First-principles data

ordered Mg$_{0.5}$Zn$_{0.5}$SiSb$_2$ (I$\bar{4}$); perturbation theory (r2SCAN); ε$_{inf}$ specified in the AMSET settings: 12.9
Cd$_2$CaO$_3$ (Cmcm); perturbation theory (r2SCAN); ε$_{inf}$ specified in the AMSET settings: 4.2
InLa$_3$O$_6$ (Cmc2$_1$); perturbation theory (r2SCAN); ε$_{inf}$ specified in the AMSET settings: 4.2
columbite Nb$_2$CaO$_6$; perturbation theory (r2SCAN); ε$_{inf}$ specified in the AMSET settings: 4.4
ZnCd$_2$Te$_2$S (Cmc2$_1$); perturbation theory (r2SCAN); ε$_{inf}$ specified in the AMSET settings: 6.9
ordered MgTe$_{0.25}$Se$_{0.5}$S$_{0.25}$ (Pmn2$_1$), temperature: 600, bands: hse06, carriers: holes, doping: 19; perturbation theory (r2SCAN); ε$_{inf}$ specified in the AMSET settings: 4.4
InBiS$_3$ (Pnma), temperature: 600, bands: hse06, carriers: holes, doping: 19; perturbation theory (r2SCAN); ε$_{inf}$ specified in the AMSET settings: 8.8
Sn$_2$BaS$_3$ (P2$_1$/m); perturbation theory (r2SCAN); ε$_{inf}$ specified in the AMSET settings: 8.0
Sc2MoO6 (P321), temperature: 900, bands: hse06, carriers: electrons, doping: 19; perturbation theory (r2SCAN+U); ε$_{inf}$ specified in the AMSET settings: 5.3
Mg2HgTe3 (Imm2), temperature: 600, bands: hse06, carriers: holes, doping: 19; perturbation theory (r2SCAN); ε$_{inf}$ specified in the AMSET settings: 6.6
Sn$_2$Ni$_2$NbSc (R3m); perturbation theory (r2SCAN); ε$_{inf}$ specified in the AMSET settings: 20.9
arsenopyrite-type RuSbTe; perturbation theory (r2SCAN); ε$_{inf}$ specified in the AMSET settings: 18.4